interstitial hydrogen near the interfaces of SiO₂ on the polar basal faces of 4H-SiC, 1.2 Å into the amorphous SiO2 from interface 1, the Si face, (0001), of 4H-SiC against SiO2, bonded to 1 C at charge +2, bonded to 1 Si at charge -1 by TASK (remark: one site in one model; includes a wider rearrangement of the stack; the same calculation in HSE06 missed its lab check) => transition level above valence band of 4H-SiC (0/-1) 2.35 eV
amorphous InGaZnO₄ with a low mass density of 5.24 g cm⁻³, Zn atom (bonded to 4 O and 1 H; to 4 O without the defect; 1.76 Å from the defect) at an O vacancy holding two H (charge 0; as two H on metals; the missing O was bonded to 2 In and 2 Zn; nearest metals In at 1.9 Å, In at 2.2 Å, Zn at 2.3 Å, Zn at 2.3 Å and Ga at 3.4 Å) by HSE06 on r²SCAN geometries (remark: such values missed their lab check; a learned potential made the glass) => quadrupole coupling C_Q of ⁶⁷Zn 29.0 MHz
ScAl7N8 (space group Cm), P on N's site, an ordered alloy, on the 2a site with 4 Al neighbours at a mean 1.94 Å, with the pure elements as reservoirs by rev-vdW-DF2 with HSE06 band edges (remark: not checked against measurements) => formation energy with Fermi level in mid gap 3.26 eV, most stable charge with Fermi level in mid gap 0.00 e
β-Ga₂O₃ (space group C2/m), Te dopant on an O site, on the O site with 3 Ga neighbours at a mean 1.91 Å, net spin 1 μB at charge +5 and 0 μB at charge +4 by r²SCAN (remark: it has rearranged away from the named sites; one charge is never the lowest (negative U); the same atoms are lower as another defect; an unsure charge correction; the host also self-traps holes; such energies were too low in their lab check) => vertical photoionization energy (hole release from charge +5) 1.51 eV
hydroxylated monoclinic ZrO2(-111), with 4.5 bridging OH per nm², (dimethylamino)trimethylsilane adsorbed, 1.33 nm² cell, gas at 10 Pa by transition-state theory on rev-vdW-DF2//r²SCAN+rVV10 (remark: not checked against measurements; includes a rearrangement of the surface) => log10 of the equilibrium fractional coverage by the intact molecule, ignoring reactions (250 °C) -7.1
baddeleyite-type HfO₂, Hf self-interstitial, net spin 0 μB at charge +2 and 1 μB at charge +1 by DD-r²SCAN (remark: a lower electronic state was found; from an extrapolated curve; such barriers missed their lab check, and real ones can be far lower) => classical capture barrier from the configuration-coordinate curves (electron capture at charge +2) 0.36 eV
the aqueous cleavage of the Si-Si bond of SiH3-SiH3 (a cluster model of silicon) by HCl, 3 further explicit waters, etchant at 1 mol/L, its parts already together, direct path with no adduct by ωB97M-V/C-PCM//B3LYP-D4 (remark: this method missed its lab check) => Gibbs energy of the reactant complex relative to the separated reactants (25 °C) 33.2 kJ/mol, Gibbs energy of the transition state relative to the separated reactants (Si-Cl forms, Si-Si breaks and H transfer, 25 °C) 140.2 kJ/mol
asymmetric 21.8° grain boundary (1 -5 3)/(1 -17 5) (Σ21) in fcc Al by r²SCAN => excess volume per area 0.28 Å, shortest Al-Al distance 2.61 Å
a-InGaO (In:Ga = 3:1), mean spectrum of 8 random O atoms, defect-free, quenched sample 1, 1 eV broadening, energy scale calibrated to ZnO's measured peak by r²SCAN with a full core hole (remark: such values missed their lab check; a learned potential made the glass) => onset of the O K-edge absorption (where the cross-section reaches 0.25 Mb) 531.95 eV, centroid of the O K-edge absorption (over 528 to 548 eV) 538.41 eV, peak energy of the O K-edge absorption (1st of 2 peaks) 533.8 eV, peak energy of the O K-edge absorption (2nd of 2 peaks) 538.2 eV
clean ruthenium (0001) surface, tricarbonyl(1,3-cyclohexadiene)ruthenium adsorbed on a full inhibitor layer of butylphosphonic acid (bound by BuPO3H2 → PC4H10O3* + ½ H2; 5.7 per nm²), less one molecule per cell,, 1.57 nm² cell by optB88-vdW//r²SCAN+rVV10 (remark: not checked against measurements; the reference layer relaxed to a lower form) => molecular adsorption energy (negative if bound) -0.70 eV
amorphous SiO2 with 4.1 OH per nm², carrying the product of O-H* + Ru(EtCp)(dmpd) → O-Ru(EtCp)* + Hdmpd, reaction Ru(EtCp)* + H2 → RuH(EtCp)* + H* (with that H on an atom that held the fragment), 1.45 nm² cell by HSE06-D3(BJ)//r²SCAN+rVV10 (remark: not checked against measurements; one patch of a glass that a learned potential made; the precursor's own reaction is doubtful; the product is barely a minimum; the reference surface isn't in its lowest form; the reference surface relaxed to a lower form; the slab has a lower form) => reaction energy (from the separated reactants to the adsorbed products) 0.38 eV
w-Al₀.₆₇Sc₀.₃₃N with Be at 12.5% of the metal sites and charge-balancing vacancies at 4.17% of the N sites, stress-free, one quasi-random Al26Sc16Be6N46 cell by r²SCAN (remark: the same calculation in r2SCAN+rVV10 missed its lab check) => electromechanical coupling kt² 23.8 %
gaseous RuCp, name: (cyclopentadienyl)ruthenium by B2GP-PLYP-D3(BJ)//ωB97X-D3(BJ) => vertical ionization energy 5.61 eV
second transition state in the aqueous cleavage of the Si-Cl bond of SiH3-Cl by water (helped by HF), 3 further explicit waters, etchant at 1 mol/L, associative path; at this point: Si-Cl breaks and 4 H transfers by B3LYP-D4/C-PCM => Si-Cl distance (bond to the leaving group) 2.703 Å, magnitude of the imaginary frequency 417 cm-1
I⁺ fragment ion production via e⁻ + SiCl₂BrI → SiCl₂Br + I⁺ + 2e⁻ in the gas phase by PBE0-D3(BJ)//ωB97X-D3(BJ) (remark: not checked against measurements) => thermochemical threshold energy at 0 K 13.37 eV
gaseous HfCl(OMe)2, name: chlorodimethoxohafnium by ωB97X-D3(BJ) => zero-point energy 2.291 eV
one Au atom on free-standing pristine monolayer h-BN, at 6% biaxial tension by HSE06+rVV10 on r²SCAN+rVV10 geometries (remark: not checked against measurements) => barrier to pass through the sheet from where it lands 5.65 eV
the gas-phase ligand exchange PtCl2(CO)2 + SiH2I2 → PtClI(CO)2 + SiH2ClI by r²SCAN-D4//ωB97X-D3(BJ) (remark: not checked against measurements) => reaction enthalpy at 298 K -47.4 kJ/mol
zinc-blende GeSi (space group F-43m), interstitial Ni, ordered model, neutral, 1e20 defects/cm³ by PBEsol (partly with r²SCAN force constants) + T-matrix and Boltzmann transport (remark: the same calculation in r2SCAN missed its lab check; the real, disordered material conducts heat much less well; rough, as an atom is too loosely held to be harmonic) => reduction of the lattice thermal conductivity at 300 K 56 %, added thermal resistivity at 300 K 12 m K/kW
gaseous SnH2(vinyl), name: dihydrido(vinyl)tin by ωB97M-V//ωB97X-D3(BJ) => Sn 5p share of the orbital emptied by vertical ionization 66 %, Sn 5s share of the orbital emptied by vertical ionization 12 %, C 2p share of the orbital emptied by vertical ionization 11 %, H 1s share of the orbital emptied by vertical ionization 8 %, root-mean-square radius of the orbital emptied by vertical ionization 1.9 Å
gas-phase dissociative electron attachment e⁻ + Te(SiMe3)Cl → Te(SiMe3)⁻ + Cl by CCSD(T)//ωB97X-D3(BJ) (remark: not checked against measurements) => thermochemical threshold energy at 0 K 0.33 eV
TiO₂ glass, one He atom, at one cell's bottleneck, in a ring of 4 Ti and 4 O atoms, centred 1.87 Å from the nearest atom of the undisturbed glass, closest contact He to O 2.00 Å by transition-state theory on r²SCAN+rVV10 (remark: not checked against measurements; a learned potential made the glass; uncertain by an order of magnitude or more; a real film may be far more permeable) => log10 of the permeability in mol/(m s Pa) (that cell's, dilute gas, 25 °C) -35.7, log10 of the permeability in mol/(m s Pa) (that cell's, dilute gas, 200 °C) -27.3, log10 of the permeability in mol/(m s Pa) (that cell's, dilute gas, 400 °C) -23.1
5-layer stack of BN in Ab Bc Ca Bc Cb stacking, sites lettered from the bottom, anions in capitals by HSE06 on r²SCAN+rVV10 geometries (remark: not checked against measurements) => conduction band minimum relative to the vacuum above (at M) -1.002 eV, share of the conduction band minimum on layer 1 from the bottom 7 %, share of the conduction band minimum on layer 2 from the bottom 19 %, share of the conduction band minimum on layer 3 from the bottom 47 %, share of the conduction band minimum on layer 4 from the bottom 21 %, share of the conduction band minimum on layer 5 from the bottom 6 %
gas-phase reaction V(NHtBu)4 → V(NHtBu)3 + NHtBu by PBE0-D3(BJ) (remark: not checked against measurements) => bond dissociation enthalpy at 298 K 294.5 kJ/mol, reaction entropy at 298 K and 1 bar 217 J/(mol K)